First-principles data

* La3BiO4Cl4 in I4mm: r²SCAN (remark: doubtful) average electron effective mass 1.13 m0